DFT results

Crystal	Symmetry	Case	Theory	Remark	Result
ZrRuN	P4/nmm	-	HSE06	-	volume 12.6 Å³/atom
La₂CdCuSi₂	P6̄m2	-	PBEsol	-	calculated band gap 0.00 eV
SrLi₂SiTe₄	I4̄2m	-	PBEsol	-	lowest optical phonon at the zone centre (negative if imaginary) 46.98 cm⁻¹
Mg2Cd4S3Se3	P3m1	at 4.5 GPa	r2SCAN	-	lowest optical phonon at the zone centre (negative if imaginary) 20.11 cm⁻¹; mean electronic relative permittivity 5.170; long-wavelength refractive index (mean over directions) 2.274
YScIn₂N₄	C2/m	(001) in-plane biaxial strain of +1.2%	HSE06	-	calculated smallest direct gap 3.019 eV
Mg2TiGeO6	C2/m	-	PBEsol	-	lowest optical phonon at the zone centre (negative if imaginary) -102.3 cm⁻¹; mean electronic relative permittivity 4.869; long-wavelength refractive index (mean over directions) 2.207
Sr₂NiAl₂Ga	P6̄m2	-	BLYP	-	volume 26.4 Å³/atom
Na8SeO3	Pm-3m	-	LDA	doubtful: it includes the strain energy of another functional's geometry	energy of mixing from Na2Se and Na2O in the Fm-3m structure 99.5 meV/atom
SnFe3Ge2	P6/mmm	-	BEEF-vdW	-	volume 15.7 Å³/atom
CuPtCd₄	P4/mmm	-	r2SCAN	-	density 9.393 g/cm³; mean distance to the nearest neighbour 2.715 Å; mean distance from Pt to its 8 nearest neighbours 2.752 Å; mean distance from Cu to its 8 nearest neighbours 2.707 Å
LiSnSb	P3m1	-	rev-vdW-DF2	-	density of states within about 0.2 eV of the Fermi level 0.183 states/eV per atom; mean Fermi velocity 5.799 10⁵ m/s
ordered Hf₀.₅Ti₀.₅In₀.₅Al₀.₅	P4mm	-	HSE06	-	density of states within about 0.2 eV of the Fermi level 0.553 states/eV per atom; mean Fermi velocity 4.251 10⁵ m/s; shear modulus (Hill average) 69.46 GPa; Young's modulus (Hill average) 172.4 GPa; elastic constant C11 213.6 GPa; elastic constant C12 60.56 GPa